DFT results

With r2SCAN+rVV10, we obtain for a surface O atom (bonded to Si, and to Hf of the adsorbate; 0.2 Å below the adsorbate-free surface's top heavy atom; one of 2 alike) beside reacted HfF4 (split into F2Hf (on O) and 2 × F (on Si)) on dried amorphous SiO₂ surface with strained, exposed Si and a free OH density of 1.4 nm⁻² (adsorption density 0.69 nm⁻²) (remark: one small patch, and a learned potential made the glass; the surface is metastable, as it has a lower form; other products may be lower) a length of the O–Si bond of 1.60 angstrom and a r(O_surf–Hf_ads) of 1.94 angstrom.